Simulation summary

crystal, space group, theory, hole effective mass (harmonic mean over directions) [m_0]
ZrSi3C4, "Amm2, #38", revTPSS, 1.276
Ga7AlTeSe7, "P3m1, #156", rev-vdW-DF2, 0.277